Calculated properties

DD-PBE0 on HSE06 geometries gives Ga on C's site in C [Fd-3m] (charge +1, spin 1, about C3v symmetry) (remark: such values missed their lab check; probably depends on the cell's size; not corrected for spin contamination) a spin-spin dipolar zero-field splitting parameter D of 1202 MHz and a magnitude of the transverse zero-field splitting from dipolar spin-spin coupling alone of 0.00 MHz.

DD-PBE0 on HSE06 geometries gives the V_Si-S_C associate in 4H-SiC (4H, charge 0, S = 1, hh configuration (C and Si both on hexagonal sites), approximately Cs symmetry) (remark: such values missed their lab check; not corrected for spin contamination) a spin-spin dipolar zero-field splitting parameter D of 1823 MHz and a magnitude of the transverse zero-field splitting from dipolar spin-spin coupling alone of 187 MHz.

r2SCAN on HSE06 geometries predicts that the Ga_Al-C_N associate in w-AlN (spin-1 center in the +1 charge state, symmetry close to C1) (remark: such values missed their lab check; not corrected for spin contamination; values under 150 MHz may be the supercell's) has a spin-spin dipolar zero-field splitting parameter D of 14456 MHz and a magnitude of the transverse zero-field splitting from dipolar spin-spin coupling alone of 142 MHz.

r2SCAN on HSE06 geometries predicts that Mg on B's site in BN [F-43m] (charge +1, spin 1, about C3v symmetry) (remark: such values missed their lab check; probably depends on the cell's size; not corrected for spin contamination) has a spin-spin dipolar zero-field splitting parameter D of 1300 MHz and a magnitude of the transverse zero-field splitting from dipolar spin-spin coupling alone of 0.00 MHz.